DFT results

compound, symmetry, theory, bulk modulus [GPa]
MgLi2O2, Pbcn, r²SCAN, 72
lithium disilicate (Li2Si2O5), Ccc2, r²SCAN, 83